First-principles data

Within r2SCAN + transition-state theory, interstitial hydrogen in amorphous indium tungsten oxide (In:W = 5:1) (165-atom supercell, sample 4) (remark: a learned potential made the glass; the activation energy is too high, to judge by measurements on In-Ga-Zn oxides) is found to have a log10 of the defect's diffusivity in cm²/s (at 100 °C, Fermi level at the conduction band minimum, with trapping at charge -1) of -18.1, a log10 of the defect's diffusivity in cm²/s (at 200 °C, Fermi level at the conduction band minimum, with trapping at charge -1) of -14.7, a log10 of the defect's diffusivity in cm²/s (at 300 °C, Fermi level at the conduction band minimum, with trapping at charge -1) of -12.5 and a log10 of the defect's diffusivity in cm²/s (at 400 °C, Fermi level at the conduction band minimum, with trapping at charge -1) of -10.9.
Mg migration by the vacancy mechanism in W2C (P-31m) (on W's site, paired with a vacancy of W, rich limits set by the pure elements or spontaneous vacancies, ignoring other compounds) was studied in RPBE on r2SCAN geometries (remark: the same calculation in r2SCAN missed its lab check; diffusion in real samples may be far faster), where its activation energy of diffusion with equilibrium vacancies (W-rich) equals 4.50 eV and its activation energy of diffusion with equilibrium vacancies (C-rich) equals 4.45 eV.
Within LAK on r2SCAN geometries, an O atom (of a hydroxyl; neighbours Ga at 1.87 Å (which has 5 O), Ga at 2.03 Å (4 O); H at 0.970 Å; 0.97 Å from the defect) at interstitial H (charge -1; as a hydroxyl; nearest metals Ga at 2.4 Å, Ga at 2.6 Å, Ga at 2.7 Å, Zn at 3.0 Å and Ga at 3.2 Å) in amorphous Ga-Zn mixed oxide with a molar Ga-to-Zn ratio of 5:1 (remark: such values missed their lab check; a learned potential made the glass; metals trap two of the electrons) is found to have a quadrupole coupling C_Q of ¹⁷O of -6.84 MHz and a field-gradient asymmetry η of 0.71.
Within r2SCAN-D4/SMD//B3LYP-D4, the reaction SiH(SiH₃)₂-SiH₃ + HF₂⁻ (Si-Si cleavage, aqueous, Si cluster model) (1 extra explicit H2O, 1 M etchant, associative mechanism) (remark: this method missed its lab check; in ωB97M-V/SMD it lies below a neighboring minimum, so is no barrier from that side; with so few waters the separated reactants lie too high, so the etchant seems too reactive) is found to have a Gibbs energy of the third transition state relative to the separated reactants (H transfer, 25 °C) of 99.8 kJ/mol.
the aqueous cleavage of the Si-N bond of Si(OH)3-NHSi(NH2)3 (a cluster model of silicon nitride) by OH⁻ (3 further explicit waters, etchant at 1 mol/L, an alternative to the lowest path found, associative path) was studied in ωB97M-V/C-PCM//B3LYP-D4 (remark: this method missed its lab check; ωB97M-V's Si-N barriers are far below those from measured etch rates), where its Gibbs energy barrier at 25 °C (largest rise from the reactants or any minimum reached first) equals 59.0 kJ/mol.
An O atom (of a hydroxyl; neighbours Ga at 2.02 Å (which has 5 O), Ga at 2.15 Å (5 O), In at 2.32 Å (6 O); H at 0.991 Å; 0.99 Å from the defect) at interstitial H (charge +1; as a hydroxyl; nearest metals Ga at 2.5 Å, Ga at 2.6 Å, In at 2.8 Å, Ga at 2.8 Å and Ga at 2.8 Å) in amorphous In-Ga mixed oxide with a molar In-to-Ga ratio of 1:5 was studied in r2SCAN with a full core hole (remark: such values missed their lab check; a learned potential made the glass; includes a lasting rearrangement of the glass), where its shift of the onset of the O K-edge absorption (relative to the same atom without the defect) equals 1.61 eV and its shift of the centroid of the O K-edge absorption (relative to the same atom without the defect) equals 0.53 eV.
Ru(101̄1) with subsurface interstitial B (1.5 B atoms/nm², lowest-energy site within 2.15 Å below the surface) was studied in rev-vdW-DF2 (remark: a host atom moved far off its site), where its largest displacement of a host atom equals 1.27 Å and its strain energy of the host lattice equals 1.94 eV.
Within r2SCAN+rVV10, layered hexagonal AlN co-doped with 4.17 cat% In and 4.17 cat% La, held flat (zero stress, one Al₄₄In₂La₂N₄₈ special quasirandom structure (SQS)) is found to have a mean Bader charge of Al of 2.52 e, a mean Bader charge of In of 1.64 e, a mean Bader charge of La of 1.77 e and a mean Bader charge of N of -2.45 e.
Within RPBE//rev-vdW-DF2, SiHI₂ on CH₃-covered, Si-terminated TaSi₂(101̄2) (CH₃ coverage 7.9 nm⁻²) (1.53 nm² of surface per periodic cell) (remark: the same calculation in rev-vdW-DF2 missed its lab check on clean surfaces; the surface itself rearranges; an adsorbed state may be short-lived; the layer has a lower arrangement that the search missed) is found to have a change in adsorption energy from the clean surface (positive if weaker) of 1.21 eV.
the reaction Ti(N(CH3)2)2Cl2* + SiH3* → Ti(N(CH3)2)2Cl* + SiH3Cl* on Si/Ti-terminated C54-TiSi2(131) (axes a < b < c) was studied in harmonic transition-state theory on RPBE//rev-vdW-DF2, where its log10 of the forward rate constant in s⁻¹ (200 °C, per site at unit coverages) equals 3.1, its log10 of the forward rate constant in s⁻¹ (300 °C, per site at unit coverages) equals 5.2, its log10 of the forward rate constant in s⁻¹ (400 °C, per site at unit coverages) equals 6.7 and its log10 of the backward rate constant in s⁻¹ (300 °C, per site at unit coverages) equals 2.8.
Within HSE06 hybrid DFT, substitutional Zn on an Hf site near the amorphous HfO₂/amorphous In₃GaZn₂O₈ interface (site in the amorphous HfO₂ film, 2.5 Å off interface 2, CN = 7 (O)) (remark: one site in one model; includes a wider rearrangement of the stack; involves a charge at which the stack's own anions bond to each other; this method missed its lab check; includes rebonding) is found to have a mass-weighted displacement ΔQ between the charge states (0/-2) of 13.1 amu^½ Å.
the [Cr(NH₃)(H₂O)₅]2+ cation in aqueous media (spin quintet, in an octahedral ligand field) was studied in ωB97M-V/SMD//B3LYP-D4 with no outer waters, where its intrinsic atomic orbital charge on Cr equals 1.28 e, its intrinsic atomic orbital charge on the ammonia ligand equals 0.19 e, its mean intrinsic atomic orbital charge per water ligand equals 0.11 e, its intrinsic atomic orbital charge on the most positive H equals 0.439 e and its spin population on Cr equals 3.90.
Within HSE06 hybrid DFT, nitrogen substituting for oxygen together with added hydrogen near the amorphous HfO₂/amorphous InGa₃Zn₂O₈ interface (0.6 Å into the a-InGa₃Zn₂O₈ from interface 1) (remark: one site in one model; the glass itself may hold the carrier; the passivant doesn't stay bonded at the defect; includes a wider rearrangement of the stack; an unsure charge correction; this method missed its lab check) is found to have a transition level above valence band of amorphous InGa3Zn2O8 (+6/+5) of 1.93 eV.
a single Sb adatom at a B step (with a triangular microfacet) of Zn(0001) was studied in r2SCAN+rVV10 (remark: not checked against measurements; probably depends on the cell's size; one such structure, met by chance), where its adsorption energy from the free atom, once it has entered or rearranged the surface equals -3.198 eV.
Within PBEsol ΔSCF on r2SCAN+rVV10 geometries, a C atom (in C6H18N3O3Zr; bonded to 2 H, N and O) of the adsorbed product of the step O-Zr(NMe2)3* + O3 → O-Zr(NMe2)2(NMeCH2-OOOH)* (earlier: Zr(NMe2)4 binds at O-H and loses NMe2 as HNMe2) on hydroxylated monoclinic ZrO2(-111), with 4.5 bridging OH per nm² (coverage 0.75 per nm²) (remark: not checked against measurements; the product may have lower forms) is found to have a core-level C 1s binding-energy shift (relative to C bonded to 3 H and N in gaseous Zr(NMe2)4, a mean over 8 such atoms) of 0.81 eV.
The S_O–Mg_Ga center in β-gallium oxide (charge 0, spin 1/2, on the O site with 3 Ga at a mean 1.91 Å and the Ga site with 6 O at a mean 2.00 Å, about C1 symmetry, nucleus: S with 2 Ga at 2.21 to 2.33 Å, 1 O at 2.49 Å and 1 Mg at 2.55 Å, part of the defect and with the most spin) was studied in r2SCAN on HSE06 geometries (remark: this charge is never the stable one), where its quadrupole coupling eQVzz/h of ³³S equals -27.9 MHz and its net spin on the atom (in its Voronoi cell) equals 0.573 electrons.
The band of the antisymmetric Hf-Cl stretch of Cl bonded to Hf (one mode per cell) at the reacting site after the step Zn-O-H* + HfCl4 → Zn-O-HfCl3* + HCl (earlier: ZnMe2 binds at O-H and loses Me as CH4, then H2O replaces the grafted group's Me with OH, releasing CH4) on (101)-oriented alpha-cristobalite SiO₂ with 4.9 Q3 Si-OH surface sites per nm² (cell covering 1.6 square nanometres) was studied in DFT (PBEsol) (remark: not checked against measurements; the product may have lower forms; less sure, as it couples to atoms that were held), where its infrared intensity (per cell, field normal to the surface) equals 42 km/mol.
Hf-substituted InAs (F-43m, 3.12% Hf occupancy on the In site, 5.6×10²⁰ cm⁻³) (without spin-orbit coupling, r2SCAN+rVV10 cell size and shape kept as before doping, periodically spaced neutral dopants) was studied in TASK on r2SCAN geometries (remark: not checked against measurements; dopant states pin the Fermi level, so the carrier count is an estimate), where its mean energy of the majority-spin Hf d level in the conduction band (above the valence band edge) equals 1.78 eV, its bottom of the majority-spin Hf d level in the conduction band (above the valence band edge) equals 1.71 eV, its top of the majority-spin Hf d level in the conduction band (above the valence band edge) equals 1.89 eV, its filling of the majority-spin Hf d level in the conduction band equals 31 % and its share on Hf of the majority-spin Hf d level in the conduction band equals 60 %.
The Hᵢ–Si_Al center in sapphire (alumina) (net magnetization 0 μB (q = +2), 1 μB (q = +1)) was studied in r2SCAN meta-GGA (remark: it has rearranged away from the named sites; one charge is never the lowest (negative U); the pair isn't bound at some charges), where its mass-weighted displacement ΔQ between the charge states (+2/+1) equals 2.18 amu^½ Å and its largest displacement of an atom between the charge states (+2/+1) equals 1.02 Å.
Within DD-r2SCAN, Cd on Ga's site next to Mg on Ga's site in wurtzite GaN (P63mc) (in its lowest form at each charge) (remark: not checked against measurements) is found to have a lowest principal value of the elastic dipole (positive if it expands the crystal) (charge -1, Fermi level at the valence band top) of 12.1 eV, a middle principal value of the elastic dipole (positive if it expands the crystal) (charge -1, Fermi level at the valence band top) of 16.8 eV and a highest principal value of the elastic dipole (positive if it expands the crystal) (charge -1, Fermi level at the valence band top) of 17.4 eV.
a two-layer SnSSe on SnS₂ heterostructure in the AbC BaC stacking, with S-Sn-Se sequence from the bottom in the top layer (site letters run upward, cations lowercase and anions uppercase, layers constrained to equal in-plane lattice constants) was studied in HSE06 on r2SCAN+rVV10 geometries (remark: not checked against measurements), where its theoretical band gap equals 1.62 eV.
Within ωB97M-V/C-PCM//B3LYP-D4, the aqueous cleavage of the Si-O bond of Si(OH)3-OSO2OH (a cluster model of SiO2 in sulfuric acid) by HO2⁻ (keeping its O-O bond) (3 further explicit waters, etchant at 1 mol/L, an alternative to the lowest path found, associative path) (remark: this method missed its lab check) is found to have a Gibbs energy barrier at 25 °C (largest rise from the reactants or any minimum reached first) of 58.1 kJ/mol.
Within r2SCAN on r2SCAN+rVV10 geometries, Cl-doped 2H-MoSe₂ (P63/mmc) with 1% of Se sites substituted (3.2×10²⁰ cm⁻³) (bulk layered material, dopants in the neutral charge state, periodically repeated, pristine-host r2SCAN+rVV10 cell, 3m point symmetry at the dopant site, without SOC) (remark: the same calculation in HSE06 missed its lab check; another form is close in energy, and other methods may prefer it) is found to have a theoretical change in the band gap (undoped host with as many electrons in jellium) of -0.001 eV.
Within r2SCAN+rVV10, In-substituted polar orthorhombic ZrO₂ with In on 6.25% of cation sites and 1.56% of the O sites vacant to compensate it (on a (001) polar-phase template at 0% epitaxial strain, in its own energetically favored orientation, one Zr₃₀In₂O₆₃ quasirandom configuration) (remark: not checked against measurements) is found to have a shortest edge of the pseudocubic cell of 5.069 Å, a middle edge of the pseudocubic cell of 5.100 Å and a longest edge of the pseudocubic cell of 5.269 Å.